Simulation summary

* Ca4PtAu3 in Pmm2: r2SCAN heat of formation -0.9 eV/atom
* VWF<sub>6</sub> in R-3: HSE06 theoretical electronic band gap 1.2 eV
* K<sub>4</sub>CdP<sub>2</sub> in R-3m: r²SCAN+rVV10 heat of formation -0.5 eV/atom
* CsAg<sub>2</sub>MoCl<sub>8</sub> in P-1: r²SCAN+U+rVV10 ρλ along the worst axis 608 ×10⁻¹⁶ Ω m², spin polarization of the current 100 %
* SrRh<sub>2</sub>Zn in R-3m: r2SCAN K<sub>0</sub> 81 GPa
* Ca<sub>3</sub>Pd<sub>5</sub>Al<sub>6</sub> in Pmmn: r2SCAN volume per atom 18 A^3/atom
* CuSeO<sub>4</sub> in P-1: r2SCAN average electron effective mass 24.00 m_0
* Co<sub>3</sub>Ir in Pm-3m: r2SCAN heat of formation 0.0 eV/atom
* Hf<sub>10</sub>FeSb<sub>5</sub> in I422: r2SCAN mean Bader effective charge Q<sub>B</sub> of Hf 0.98 e, mean Bader effective charge Q<sub>B</sub> of Fe -1.31 e, mean Bader effective charge Q<sub>B</sub> of Sb -1.69 e
* C<sub>9</sub>H<sub>18</sub>Cl<sub>4</sub>N<sub>3</sub>O<sub>2</sub>P<sub>3</sub> in P-1: r²SCAN+rVV10 heat of formation -0.4 eV/atom
* C10H8N2O4S in P-1: r²SCAN+rVV10 elastic tensor component C<sub>45</sub> 6.4 GPa, elastic tensor component C<sub>46</sub> -1.0 GPa, elastic tensor component C<sub>56</sub> 0.7 GPa
* Y<sub>2</sub>SeS<sub>2</sub> in Immm: HSE06 theoretical electronic band gap 2.7 eV
* ScNiPd in C2/m: r2SCAN elastic tensor component C<sub>44</sub> 53.9 GPa, elastic tensor component C<sub>55</sub> 38.2 GPa, elastic tensor component C<sub>66</sub> 65.0 GPa, elastic tensor component C<sub>15</sub> 32.9 GPa, elastic tensor component C<sub>25</sub> -13.0 GPa, elastic tensor component C<sub>35</sub> -20.0 GPa
* La6CoNiAg2 in R-3: r2SCAN minimum lanthanum–cobalt bond distance d<sub>min</sub> 2.72 angstrom, minimum lanthanum–nickel bond distance d<sub>min</sub> 2.79 angstrom, minimum lanthanum–silver bond distance d<sub>min</sub> 3.10 angstrom
* LaFeC in C2/m: r2SCAN minimum iron–carbon bond distance d<sub>min</sub> 1.87 angstrom, minimum lanthanum–carbon bond distance d<sub>min</sub> 2.64 angstrom
* TiNbVW in F-43m: r2SCAN ratio of absorption cross-section to particle volume for a small sphere suspended in water at wavelengths of 400 to 700 nm 12 μm²/μm³, ratio of absorption cross-section to particle volume for a small sphere suspended in water at wavelengths of 700 to 1350 nm 4.7 μm²/μm³
* RbAg<sub>4</sub>Cu<sub>3</sub>F<sub>12</sub> in Im-3: r²SCAN+U main component V<sub>zz</sub> of the EFG tensor at Rb 0.00 ×10²¹ V/m², main component V<sub>zz</sub> of the EFG tensor at Ag 2.80 ×10²¹ V/m², η of the EFG at Ag 0.00, main component V<sub>zz</sub> of the EFG tensor at Cu -12.7 ×10²¹ V/m², η of the EFG at Cu 0.06, magnitude of e²qQ/h at the Cu site 67.8 MHz
* ScFe<sub>3</sub>Si<sub>2</sub> in P6/mmm: r2SCAN ε<sub>2</sub> at 0.5 eV excluding the intraband (Drude) term 46, ε<sub>2</sub> at 0.75 eV excluding the intraband (Drude) term 53, ε<sub>2</sub> at 1 eV excluding the intraband (Drude) term 56, ε<sub>2</sub> at 1.25 eV excluding the intraband (Drude) term 38, ε<sub>2</sub> at 1.5 eV excluding the intraband (Drude) term 32, ε<sub>2</sub> at 2 eV excluding the intraband (Drude) term 21
* Cs<sub>2</sub>CuAuF<sub>8</sub> in Immm: r2SCAN heat of formation -2.1 eV/atom
* ZrRuIrIn in F-43m, 193Ir Mössbauer effect: r2SCAN Ir Mössbauer shift δ (w.r.t. Ir metal) -0.27 mm/s, quadrupole splitting ΔE<sub>Q</sub> of Ir 0.00 mm/s
* HgS in Fddd: r²SCAN+rVV10 bulk modulus −V(∂P/∂V) 15.1 GPa [measured: HgS (α (cinnabar), P3121): bulk modulus 19.4 GPa (298 K)]
* YInSn<sub>2</sub> in P4/mmm: r2SCAN heat of formation -0.5 eV/atom
* Zn<sub>5</sub>Ga<sub>2</sub>Al<sub>2</sub> in Imma: r2SCAN DOS at E<sub>F</sub> 0.31 per eV per atom
* Pt<sub>2</sub>MnSi in Cmcm: r2SCAN theoretical band gap including spin-orbit coupling 0.00 eV
* Pd<sub>2</sub>HfGa in Pmmn: r2SCAN main component V<sub>zz</sub> of the EFG tensor at Pd -2.35 ×10²¹ V/m², η of the EFG at Pd 0.27, magnitude of e²qQ/h at the Pd site 37.5 MHz, highest ν<sub>NQR</sub>(Pd) 11.1 MHz, main component V<sub>zz</sub> of the EFG tensor at Hf -4.39 ×10²¹ V/m², η of the EFG at Hf 0.58
* AuAlTe<sub>2</sub> in P1: r²SCAN+rVV10 volume per atom 31 A^3/atom
* LiTlTcCl<sub>6</sub> in P-31c: r²SCAN+rVV10 main component V<sub>zz</sub> of the EFG tensor at Tc 0.122 ×10²¹ V/m², η of the EFG at Tc 0.97, magnitude of e²qQ/h at the Tc site 0.380 MHz, highest ν<sub>NQR</sub>(Tc) 0.058 MHz, main component V<sub>zz</sub> of the EFG tensor at Cl 15.0 ×10²¹ V/m², η of the EFG at Cl 0.21
* K<sub>3</sub>TlPu<sub>2</sub>S<sub>6</sub> in C2/m: r²SCAN+rVV10 mean atoms-in-molecules (AIM) basin volume for K 21.3 Å^3, mean atoms-in-molecules (AIM) basin volume for Tl 29.4 Å^3, mean atoms-in-molecules (AIM) basin volume for Pu 19.3 Å^3, mean atoms-in-molecules (AIM) basin volume for S 32.3 Å^3
* KSnF5 in C2/c: HSE06 theoretical E<sub>g</sub>^dir 7.21 eV, theoretical band gap including spin-orbit coupling 7.21 eV, theoretical E<sub>g</sub>^dir (with SOC) 7.21 eV
* La<sub>6</sub>PtSe<sub>2</sub>S<sub>3</sub> in C2/m: r²SCAN+rVV10 DOS at E<sub>F</sub> 0.47 per eV per atom
* ZnVTeO<sub>6</sub> in C2/c: r2SCAN minimum vanadium–oxygen bond distance d<sub>min</sub> 1.87 angstrom, minimum tellurium–oxygen bond distance d<sub>min</sub> 1.91 angstrom, minimum zinc–oxygen bond distance d<sub>min</sub> 2.08 angstrom
* Mg<sub>10</sub>Ag<sub>3</sub>Ga<sub>3</sub> in P-62m: r2SCAN rigidity modulus 31.8 GPa, modulus of elasticity in tension 79.2 GPa, Poisson ratio 0.24, volumetric mass density 4.06 g/cm3, bulk modulus −V(∂P/∂V) 51.3 GPa, universal anisotropic index 0.08